Simulation summary

crystal, symmetry, case, method, remark, result
Ti-Ta-Nb-Ru compound Ti3Ta2NbRu6, I4/mmm, "neutral missing Ru atom (v_Ru) (next to 2 Nb, 2 Ta and 4 Ti), 24-atom simulation cell, with respect to the elemental phases", HSE, doubtful: it includes the strain energy of another functional's geometry, formation enthalpy 1.9 eV
TiMo3S7Se, Pm, -, HSEsol, -, density of electronic states g(E) within roughly 0.4 eV on either side of the Fermi level 0.183 states/eV per atom
LaFe4Cu3O12, Im-3, "neutral Fe vacancy, 40-atom cell", BEEF-vdW, -, density of electronic states g(E) within roughly 0.4 eV on either side of the Fermi level 0.366 states/eV per atom; DOS spin polarization near EF -23.04 %; net spin magnetisation per cell 19.53 μB; highest spin magnetic moment among all atomic sites 3.513 μB
Al5NAs4, Cm, -, vdW-DF3-opt2, -, conduction-band effective mass 0.12 m0
Hf2Co3NiSi4 (hafnium cobalt nickel silicide), P-4m2, "substitutional Mo on the Hf site (Mo_Hf), substituted fraction x = 1/8", GGA-PBEsol, -, ΔE_sub 2.3 eV
Fe-Pt-Pd-Ni compound Fe5Pt2PdNi2, Pmmm, "(110) slab, slab thickness = 4.3 Å", HSE, doubtful: it includes the strain energy of another functional's geometry, surface energy σ 1.8 J/m²
AgCuF3 (silver copper fluoride), Pnma, "(001) slab, slab thickness = 8.3 Å", r²SCAN, doubtful, net spin moment 0.2 μ_B/atom
Mg2Cd3S5 (magnesium cadmium sulfide), R3m, "neutral missing Mg atom (v_Mg) (site 1 of 2), 30-atom simulation cell, with respect to the elemental phases", r²SCAN+rVV10, -, formation enthalpy 6.5 eV
NiAs-type TiSe, P6_3/mmc, "substitutional vanadium on the Ti site, substituted fraction x = 1/18", SOGGA11, -, density of electronic states g(E) within roughly 0.4 eV on either side of the Fermi level 0.761 states/eV per atom
TiPdNiSn, F-43m, "(110) surface, 6.6 Å film", r²SCAN, -, surface energy σ 1.4 J/m²
Ti-Ta-In compound Ti6TaIn5, Cmmm, "substitutional Sn on the In site (Sn_In) (site 1 of 3), with 6.67% tin", r²SCAN+SOC, -, density of electronic states g(E) within roughly 0.4 eV on either side of the Fermi level 0.870 states/eV per atom
Mg-Au-Zn compound MgAu6Zn5, C2/m, "neutral missing Zn atom (v_Zn) (site 1 of 3), 24-atom simulation cell, with respect to the elemental phases", r²SCAN, -, formation enthalpy 0.5 eV